First-principles data

With r2SCAN+rVV10, we obtain for MgHg4SeS4 [P21] a mass per unit volume of 6.72 g/cm³, a ΔE vs. competing phases of 51 meV per atom and a cohesive energy per atom of 2.46 eV per atom.

With DFT (r2SCAN), we obtain for HfPt5Al2 [I4/mmm] a mass per unit volume of 16.53 g/cm³, a ΔE vs. competing phases of 22 meV per atom, a cohesive energy per atom of 6.35 eV per atom and a N(EF) of 0.14 per eV per atom.

Calculations on a Ni(NO3)2(0001) slab [R-3] with r2SCAN+U+rVV10 yield a specific surface energy of 0.56 J m⁻².

Calculations on an IrOsSbTeSeS(001) slab [P2_1] with r2SCAN+rVV10 yield a specific surface energy of 1.21 J m⁻².

With r2SCAN, against HSE06's band edges, we obtain for an interstitial H atom (H_{i}) in AgCu3I4 [R3m] a donor ionization energy of 2.44 eV, an acceptor charge transition level referenced to the VBM of 1.08 eV, a distance of the deepest charge transition level from the closer band edge of 1.08 eV and a defect formation energy of interstitial hydrogen in the +1 charge state for EF at the top of the valence band of 1.44 eV.

With DFT (r2SCAN), we obtain for SiC [P4_2/mnm] a bulk elastic modulus of 213 GPa. In the lab, SiC (cubic, F-43m) shows a bulk modulus of 225 GPa.

With hybrid DFT (HSE06), we obtain for TlPt3O4 [Fm-3m] a theoretical minimum direct energy gap of 2.39 eV and a theoretical SOC-corrected band gap of 1.40 eV.

Calculations on CaLa2Sb2 [P4/mbm] with r2SCAN+rVV10 yield a G of 35 GPa and an E-modulus of 87 GPa.

Calculations on Mg7Be15In2Te24 [P1] with HSEsol yield a volume per atom of 26.0 A^3/atom.

With the study of doping limits (r2SCAN, against HSE06's band edges), we obtain for NaCuO2 [C2/m] a p-type Fermi level limit above Ev of 0.27 eV and an n-type doping limit below the CBM of -1.19 eV.

With DFT (r2SCAN), we obtain for Au2GaGe3As [Fmm2] a mass per unit volume of 8.37 g/cm³, a ΔE vs. competing phases of 88 meV per atom, a cohesive energy per atom of 3.50 eV per atom and a N(EF) of 0.19 per eV per atom.

With r2SCAN+U, we obtain for Y2Ni2O7 [Fd-3m] a mass per unit volume of 5.73 g/cm³ and a ΔE vs. competing phases of 69 meV per atom.